Calculated properties

| Compound | Symmetry | System | Theory | Remark | Result |
|---|---|---|---|---|---|
| NiSi (nickel monosilicide) | Pnma | F interstitial migration, migration through the Si site with F kicking out its occupant, in the [010] direction of maximum diffusivity, 1 bar F2 atmosphere, extrapolated from infinite dilution without compound formation | RPBE + harmonic transition-state theory on rescaled r2SCAN geometries and vibrations | not checked against measurements | log10 permeability in atoms/(m·s) at 100 °C -2.1; log10 permeability in atoms/(m·s) at 400 °C 6.9; log10 permeability in atoms/(m·s) at 800 °C 11.2 |
| Cu (copper) | Fm-3m | B interstitial migration, B2H6/H2 atmosphere at 1 bar per gas, treated as a dilute solid solution with no compound precipitation | RPBE + harmonic transition-state theory on rescaled r2SCAN geometries and vibrations | the same calculation in r2SCAN missed its lab check on diffusivities | log10 permeability in atoms/(m·s) at 100 °C -4.4; log10 permeability in atoms/(m·s) at 400 °C 10.2; log10 permeability in atoms/(m·s) at 800 °C 17.1 |
| Ir (iridium) | Fm-3m | P interstitial migration, P_P2 = 1 bar, hypothetical dilute solution with compound formation suppressed | RPBE + harmonic transition-state theory on rescaled r2SCAN geometries and vibrations | not checked against measurements; the small cell strains the interstitial, raising its energy; the small cell strains the saddle, raising its energy | log10 permeability in atoms/(m·s) at 100 °C -43.9; log10 permeability in atoms/(m·s) at 400 °C -16.5; log10 permeability in atoms/(m·s) at 800 °C -3.8 |
| Ta2N | P-31m | O migration by the interstitial mechanism, in the fastest direction, within the (001) plane, under 1 bar of O2, as if the solution stayed dilute and no compound formed | PBEsol + harmonic transition-state theory on rescaled r2SCAN geometries and vibrations | not checked against measurements; beyond the dilute limit, so only a formal value | log10 permeability in atoms/(m·s) at 100 °C 21.8; log10 permeability in atoms/(m·s) at 400 °C 19.8; log10 permeability in atoms/(m·s) at 800 °C 18.9 |
| CuAl2 (copper dialuminide) | I4/mcm | He interstitial migration, [001] direction (fastest transport), He partial pressure 1 bar, extrapolated from infinite dilution, compounds not considered | RPBE + harmonic transition-state theory on rescaled r2SCAN geometries and vibrations | not checked against measurements | log10 permeability in atoms/(m·s) at 100 °C -21.2; log10 permeability in atoms/(m·s) at 400 °C -4.5; log10 permeability in atoms/(m·s) at 800 °C 3.2 |
| W (tungsten) | Pm-3n | O interstitial migration, P_O2 = 1 bar, hypothetical dilute solution with compound formation suppressed | r2SCAN + harmonic transition-state theory | this method missed its lab check on diffusivities | log10 permeability in atoms/(m·s) at 400 °C 10.9; log10 permeability in atoms/(m·s) at 800 °C 13.4 |
| TiAl3 | I4/mmm | N migration by the interstitial mechanism, in the fastest direction, within the (001) plane, under 1 bar of N2, as if the solution stayed dilute and no compound formed | PBEsol + harmonic transition-state theory on rescaled r2SCAN geometries and vibrations | not checked against measurements; beyond the dilute limit, so only a formal value | log10 permeability in atoms/(m·s) at 100 °C 12.2; log10 permeability in atoms/(m·s) at 400 °C 14.9; log10 permeability in atoms/(m·s) at 800 °C 16.2 |
| Co (cobalt) | Fm-3m | N interstitial migration, ferromagnetic, NH3 and H2 partial pressures of 1 bar each, assuming a dilute solution and no compound formation | PBEsol + harmonic transition-state theory on rescaled RPBE geometries and vibrations | the same calculation in RPBE missed its lab check on diffusivities; beyond the dilute limit, so only a formal value | log10 permeability in atoms/(m·s) at 800 °C 13.3 |
| NiAl (nickel monoaluminide) | Pm-3m | Cl interstitial migration, HCl/H2 atmosphere at 1 bar per gas, treated as a dilute solid solution with no compound precipitation | r2SCAN + harmonic transition-state theory | not checked against measurements; the small cell strains the interstitial, raising its energy; the small cell strains the saddle, raising its energy | log10 permeability in atoms/(m·s) at 100 °C -77.5; log10 permeability in atoms/(m·s) at 400 °C -35.2; log10 permeability in atoms/(m·s) at 800 °C -15.5 |
| Rh (rhodium) | Fm-3m | F interstitial migration, P_F2 = 1 bar, hypothetical dilute solution with compound formation suppressed | r2SCAN + harmonic transition-state theory | not checked against measurements | log10 permeability in atoms/(m·s) at 100 °C -28.4; log10 permeability in atoms/(m·s) at 400 °C -7.8; log10 permeability in atoms/(m·s) at 800 °C 1.7 |
| RuAl (ruthenium aluminide) | Pm-3m | P interstitial migration, PH3/H2 atmosphere at 1 bar per gas, treated as a dilute solid solution with no compound precipitation | RPBE + harmonic transition-state theory on rescaled r2SCAN geometries and vibrations | not checked against measurements | log10 permeability in atoms/(m·s) at 100 °C -18.9; log10 permeability in atoms/(m·s) at 400 °C -0.3; log10 permeability in atoms/(m·s) at 800 °C 8.5 |
| TiSi2 (titanium disilicide) | Fddd | F interstitial migration, a shortest and c longest, fastest direction ∥ [100], F2 pressure of 1 bar, dilute-solution approximation, neglecting compound formation | PBEsol + harmonic transition-state theory on rescaled r2SCAN geometries and vibrations | not checked against measurements | log10 permeability in atoms/(m·s) at 100 °C 12.3; log10 permeability in atoms/(m·s) at 400 °C 14.8; log10 permeability in atoms/(m·s) at 800 °C 16.2 |
| OsAl | Pm-3m | Cl interstitial migration, P_Cl2 = 1 bar, hypothetical dilute solution with compound formation suppressed | r2SCAN+rVV10 + harmonic transition-state theory on rescaled r2SCAN geometries and vibrations | not checked against measurements; the small cell strains the saddle, raising its energy; the barrier differs much at the rougher settings that chose the path | log10 permeability in atoms/(m·s) at 100 °C -75.9; log10 permeability in atoms/(m·s) at 400 °C -34.2; log10 permeability in atoms/(m·s) at 800 °C -14.8 |
| Nb (niobium) | Im-3m | N interstitial migration, P_N2 = 1 bar, hypothetical dilute solution with compound formation suppressed | r2SCAN + harmonic transition-state theory | this method missed its lab check on diffusivities; beyond the dilute limit, so only a formal value | log10 permeability in atoms/(m·s) at 100 °C 37.1; log10 permeability in atoms/(m·s) at 400 °C 28.6; log10 permeability in atoms/(m·s) at 800 °C 24.8 |
| ZrN (zirconium nitride) | Fm-3m | C interstitial migration, at rest C takes a site of N and pushes that atom out, under 1 bar each of CH4 and H2, as if the solution stayed dilute and no compound formed | r2SCAN + harmonic transition-state theory | not checked against measurements | log10 permeability in atoms/(m·s) at 100 °C -68.5; log10 permeability in atoms/(m·s) at 400 °C -25.5; log10 permeability in atoms/(m·s) at 800 °C -5.4 |
| Ru (ruthenium) | P6_3/mmc | N interstitial migration, fastest direction: [001], at 1 bar NH3 and 1 bar H2, dilute limit, compound formation neglected | PBEsol + harmonic transition-state theory on rescaled r2SCAN geometries and vibrations | the same calculation in r2SCAN missed its lab check on diffusivities | log10 permeability in atoms/(m·s) at 100 °C -24.8; log10 permeability in atoms/(m·s) at 400 °C -3.2; log10 permeability in atoms/(m·s) at 800 °C 7.0 |